When the surface reaction CH$_{3}$CH$_{2}$I* → C$_{2}$H$_{5}$* + I* on the (110) face of molybdenum with 1.1 preadsorbed C6H5CH3 per nm² (surface cell area 1.75 nm²) is calculated with r2SCAN+rVV10//rev-vdW-DF2 (remark: the same calculation in rev-vdW-DF2 missed its lab check on clean surfaces' barriers; the clean surface's cell may differ in width; further bonds break past the saddle), the transition-state energy relative to that on the clean surface, both referenced to the gas phase is 0.01 eV.

When the reaction Ru(cymene)(tmm)* → Ru(tmm)* + cymene* on Ru(0001) precovered with 5.0 H per nm² (1.59 nm² cell, cymene: p-cymene, tmm: trimethylenemethane) is calculated with optB88-vdW//rev-vdW-DF2 (remark: the same calculation in rev-vdW-DF2 missed its lab check on clean surfaces' barriers; the search may have missed a lower arrangement of the layer; the saddle is mainly another motion than the bond's breaking; the clean surface's value is doubtful), the transition-state energy relative to that on the clean surface, both referenced to the gas phase is 0.15 eV.